First-principles data

Crystal & Space group & Functional & Result \\
\hline
hexagonal Cu$_{3}$Ta$_{2}$Ge & P6$_{3}$/mmc, no. 194 & r2SCAN meta-GGA & mean Ta Bader volume 15.6 Å³; mean Cu Bader volume 12.1 Å³; mean Ge Bader volume 15.2 Å³ \\
orthorhombic Zn$_{3}$NiSr$_{4}$ & Pmm2, no. 25 & r2SCAN meta-GGA & orbital-resolved DOS at E$_{F}$ for Sr 4d (eV⁻¹ per Sr atom) 0.71; orbital-resolved DOS at E$_{F}$ for Ni 3d (eV⁻¹ per Ni atom) 0.40; orbital-resolved DOS at E$_{F}$ for Zn 3d (eV⁻¹ per Zn atom) 0.006 \\
CuCoV2O7 & P1 & r2SCAN+U & K$_{0}$ 96 GPa \\
cubic IrRuY$_{2}$ & Fm$\bar{3}$m, no. 225 & r2SCAN meta-GGA & volume-normalized absorption cross section of a small nanosphere in water (400–700 nm) 23 μm²/μm³; volume-normalized absorption cross section of a small nanosphere in water (700–1350 nm) 5.6 μm²/μm³ \\
rhombohedral Sn$_{2}$Ni$_{3}$ & R$\bar{3}$m, no. 166 & r2SCAN meta-GGA & imaginary part of the dielectric constant due to interband transitions at 0.5 eV 61; imaginary part of the dielectric constant due to interband transitions at 0.75 eV 64; imaginary part of the dielectric constant due to interband transitions at 1 eV 51; imaginary part of the dielectric constant due to interband transitions at 1.25 eV 48; imaginary part of the dielectric constant due to interband transitions at 1.5 eV 34; imaginary part of the dielectric constant due to interband transitions at 2 eV 15 \\
cubic FeMn$_{3}$N & Pm$\bar{3}$m, no. 221 & r2SCAN meta-GGA & orbital-resolved DOS at E$_{F}$ for Mn 3d (eV⁻¹ per Mn atom) 0.25; orbital-resolved DOS at E$_{F}$ for Fe 3d (eV⁻¹ per Fe atom) 0.62; orbital-resolved DOS at E$_{F}$ for N 2p (eV⁻¹ per N atom) 0.064 \\
monoclinic Hg$_{2}$Na$_{2}$PoO$_{6}$ & C2/m, no. 12 & r2SCAN meta-GGA & r2SCAN gap without SOC 1.77 eV \\
tetragonal Ru$_{2}$TiSc & P4/mmm, no. 123 & r2SCAN meta-GGA & K$_{0}$ 187 GPa \\
monoclinic NbKOI$_{4}$ & C2, no. 5 & r2SCAN+rVV10 shifted to the HSE06 gap & static index of refraction (electronic only) 2.44; ε$_{∞}$ 5.97; refractive index at 589 nm 2.94; Δn (long-wavelength limit) 0.487; 589 nm birefringence 1.185; direct-transition absorption onset at α = 1 × 10⁴ cm⁻¹ 1.80 eV \\
orthorhombic Ga$_{2}$ZnNi & Cmcm, no. 63 & r2SCAN meta-GGA & wavelength of the reflectance dip 660 nm; reflectivity at the dip wavelength 56 % \\
potassium cerium silver sulfide (K₄Ce₃AgS₈) & R-3m, no. 166 & r2SCAN+rVV10 & spin polarisation of the current 100 % \\
tetragonal Al$_{2}$CuAgS$_{4}$ & I$\bar{4}$2m, no. 121 & r2SCAN meta-GGA & B/G ratio 2.87; speed of longitudinal sound waves 5.63 km s⁻¹; transverse sound velocity 2.75 km s⁻¹; Debye-averaged speed of sound 3.08 km s⁻¹; Debye characteristic temperature 340 K; minimum lattice thermal conductivity κ$_{min}$ 0.85 W/m·K \\
cubic Ta$_{3}$TiN$_{4}$ & Pm$\bar{3}$m, no. 221 & r2SCAN meta-GGA & volume-normalized absorption cross section of a small nanosphere in water (400–700 nm) 14 μm²/μm³; volume-normalized absorption cross section of a small nanosphere in water (700–1350 nm) 0.62 μm²/μm³ \\
tetragonal IrV$_{2}$Si$_{2}$ & P4/mbm, no. 127 & r2SCAN meta-GGA & plasma frequency 1.84 eV; root mean square (RMS) electron velocity on the Fermi surface 2.32 ×10⁵ m/s; product of resistivity and mean free path 35.9 ×10⁻¹⁶ Ω m²; lowest free-carrier plasma energy 1.58 eV; maximum plasma frequency 2.26 eV; best-axis ρλ 23.9 ×10⁻¹⁶ Ω m² \\
potassium sodium scandium bromide (KNa₂ScBr₆) & R3, no. 146 & r2SCAN+rVV10 & mean K Bader volume 21.5 Å³; mean Na Bader volume 9.7 Å³; mean Sc Bader volume 10.5 Å³; mean Br Bader volume 41.9 Å³ \\
VHCl₄ & C2/c, no. 15 & r2SCAN+U+rVV10 & valence band edge splitting ΔE$_{v}$ between spin channels 0.98 eV; fully spin-polarised energy range at the bottom of the conduction band 1.23 eV \\